| compound | space group | system | theory | result |
|---|---|---|---|---|
| BaAgC2 | P4/mmm | - | GGA-PBEsol | cell volume per atom 18 Å^3/atom |
| RbMgH2F | P4/mmm | +1.5% uniaxial strain along [110] | SOGGA11 | lowest zone-center optical phonon frequency (negative if imaginary) 107.9 cm^-1; direction-averaged optical dielectric constant 2.916; polarization-averaged long-wavelength refractive index 1.708 |
| Al4CuIr | R-3m | - | r²SCAN | c-axis resistivity scaling figure of merit (ρ_0λ) 14.42 10⁻¹⁶ Ω m² |
| MgBa3O4 | P6_3/mmc | - | r²SCAN | crystallographic density D_x 5.576 g/cm³; mean NN distance 2.653 Å; unit-cell edge length a 7.334 Å; cell parameter along the c axis 6.397 Å; average distance from Ba to its 6 nearest neighbors 2.653 Å; average distance from Mg to its 6 nearest neighbors 2.653 Å |
| AuCa2N | R-3m | - | GGA-PBEsol | Hill shear modulus 32.05 GPa; VRH-averaged elastic modulus E 81.95 GPa; C11 106.5 GPa; C12 36.30 GPa; C13 39.84 GPa |
| GaCo3Sc2 | R-3m | at 5 GPa | optPBE-vdW | cell volume per atom 14 Å^3/atom |
| Sn2GaCuO6 | R3 | - | GGA-PBEsol | cell volume per atom 11 Å^3/atom |
| Sn2TiS3Se3 | P3m1 | - | optB88-vdW | ΔH_f -0.7 eV atom⁻¹ |